Computed values

formula  case  method  remark  result
the gas-phase addition MoO2Cl2 + NH3 → Mo(NH2O)(OH)Cl2  -  ωB97M-V//ωB97X-D3(BJ)  not checked against measurements; spin-contaminated; part of the path wasn't followed, so the barrier may be higher  relative enthalpy ΔH of the singlet TS in step 2 of 2 at 298 K (separated reactants as zero) 295.1 kJ/mol
gas-phase ligand exchange Pt(acac)2 + SiH2Cl2 → Pt(acac)Cl + SiH2ClOC(CH3)(CHC(CH3)(O))  acac: acetylacetonate  ωB97M-V//ωB97X-D3(BJ)  not checked against measurements  relative enthalpy ΔH of the singlet TS in step 1 of 2 at 298 K (separated reactants as zero) 104.8 kJ/mol
the gas-phase silylation PtCl2(CO)2 + Si2H6 → Pt(SiH3)Cl(CO)2 + SiH3Cl  -  CCSD(T)//ωB97X-D3(BJ)  not checked against measurements; a far lower saddle may exist; its basis overbinds saddles with such heavy atoms, so the barrier is probably too low  relative enthalpy ΔH of the singlet TS in step 2 of 2 at 298 K (separated reactants as zero) 19.6 kJ/mol
gas-phase addition Ta((CH3)3CN)(N(CH3)2)3 + BH3 → TaH(BH2NC(CH3)3)(N(CH3)2)3  -  r²SCAN-D4//ωB97X-D3(BJ)  not checked against measurements; part of the path wasn't followed, so the barrier may be higher  relative enthalpy ΔH of the singlet TS in step 2 of 2 at 298 K (separated reactants as zero) -108.7 kJ/mol
gas-phase ligand exchange RhCp(CO)2 + AlCl3 → RhCl(CO)2 + AlCpCl2  -  r²SCAN-D4//ωB97X-D3(BJ)  not checked against measurements  relative enthalpy ΔH of the singlet TS in step 1 of 2 at 298 K (separated reactants as zero) 11.9 kJ/mol
gas-phase reaction Ru(C2H5)Cp(CO)2 + cyclo[CH2SiH2CH2SiH2] → Ru(CH2SiH2CH2SiH2CH2CH3)Cp(CO)2  second reactant: a molecular model of a carbosilane ring of two Si; surface modeled: a low-k organosilicate  r²SCAN-D4//ωB97X-D3(BJ)  not checked against measurements; part of the path wasn't followed, so the barrier may be higher  relative enthalpy ΔH of the singlet TS in step 1 of 2 at 298 K (separated reactants as zero) 208.1 kJ/mol
the gas-phase ligand exchange Rh(CH2CHCH2)(CO)2 + BH3 → RhH(CO)2 + BH2CH2CHCH2  -  ωB97M-V//ωB97X-D3(BJ)  not checked against measurements  relative enthalpy ΔH of the singlet TS in step 1 of 2 at 298 K (separated reactants as zero) -13.9 kJ/mol
gas-phase ligand exchange CoCp2 + AlCl3 → CoCpCl + AlCpCl2  -  r²SCAN-D4//ωB97X-D3(BJ)  not checked against measurements; spin-contaminated  transition-state enthalpy at 298 K (relative to the separated reactants, doublet path, step 1 of 2) -8.3 kJ/mol
the gas-phase addition MoO2Br2 + HCHO → Mo(HCOO)(OH)Br2  -  ωB97M-V//ωB97X-D3(BJ)  not checked against measurements  enthalpy change from the isolated reactants to the transition state of step 2 of 2 on the S = 1 surface at 298 K 234.7 kJ/mol
gas-phase ligand exchange between RhCl(CO)2 and BH3 to form RhH(CO)2 and BH2Cl  -  PBE0-D3(BJ)//ωB97X-D3(BJ)  not checked against measurements  relative enthalpy ΔH of the singlet TS in step 2 of 2 at 298 K (separated reactants as zero) -139.4 kJ/mol
gas-phase ligand exchange Rh(acac)(cod) + Zn(C2H5)2 → Rh(C2H5)(cod) + Zn(C2H5)(acac)  acac: acetylacetonate, cod: 1,5-cyclooctadiene  PBE0-D3(BJ)//ωB97X-D3(BJ)  not checked against measurements; the saddle lies below the separated products; part of the path wasn't followed, so the barrier may be higher  H(TS) − ΣH(isolated reactants) at 298 K for the singlet path 14.6 kJ/mol
gas-phase reaction Si(CH3)3(N(CH3)2) + Si(NH2)4 → Si(CH3)3(NH2) + Si(NH2)3(N(CH3)2)  second reactant: a molecular model of an amino group; surface modeled: silicon nitride  ωB97M-V//ωB97X-D3(BJ)  not checked against measurements  relative enthalpy ΔH of the singlet TS in step 1 of 2 at 298 K (separated reactants as zero) 105.5 kJ/mol
gas-phase conversion of RhCl(PF3)2 to Rh(SiHCl2)(PF3)2 via silylation by SiH2Cl2 with release of HCl  -  ωB97M-V//ωB97X-D3(BJ)  not checked against measurements  relative enthalpy ΔH of the singlet TS in step 2 of 2 at 298 K (separated reactants as zero) -5.6 kJ/mol
gas-phase conversion of Ir(CH2CHCH2)(CO)3 to Ir(SiH3)(CO)3 via silylation by SiH4 with release of CH3CHCH2  -  PBE0-D3(BJ)//ωB97X-D3(BJ)  not checked against measurements; part of the path wasn't followed, so the barrier may be higher; one step's saddle wasn't found in DFT  relative enthalpy ΔH of the singlet TS in step 2 of 2 at 298 K (separated reactants as zero) 51.5 kJ/mol
gas-phase ligand exchange between HfCl4 and Al(C2H5)3 to form Hf(C2H5)Cl3 and Al(C2H5)2Cl  -  PW6B95-D3(BJ)//ωB97X-D3(BJ)  not checked against measurements; a lower saddle may exist  relative enthalpy ΔH of the singlet TS in step 2 of 2 at 298 K (separated reactants as zero) -23.0 kJ/mol
gas-phase oxidative addition Mo(CH2CHCH2)Cp(CO) + Si2H6 → Mo(CH2CHCH2)(SiH3)2Cp(CO)  -  ωB97M-V//ωB97X-D3(BJ)  this method missed its lab check on activation energies; part of the path wasn't followed, so the barrier may be higher  relative enthalpy ΔH of the singlet TS in step 1 of 2 at 298 K (separated reactants as zero) -2.8 kJ/mol